Computed values

crystal & space group & theory & remark & formation energy ΔEcp relative to the most competing phases [meV per atom] \\
\hline
rhombohedral ordered PbHf0.5Zr0.5O3 & No. 146 & r²SCAN & with spin-orbit coupling & 41 \\
perovskite BiInO3 & No. 33 & r²SCAN & with spin-orbit coupling & 33 \\
orthorhombic WMn2B4 (tungsten manganese boride) & No. 71 & r²SCAN & with spin-orbit coupling & 44 \\